| Crystal | Symmetry | Case | Method | Remark | Result |
|---|---|---|---|---|---|
| In2AlNAs2 | I-4m2 | - | optPBE-vdW | doubtful: it includes the strain energy of another functional's geometry | heat of formation -0.11 eV per atom |
| RbHS(11-20) surface | R3m | thickness t = 15.5 Å | HSE12s | doubtful: it includes the strain energy of another functional's geometry | E_surf 0.19 J/m² |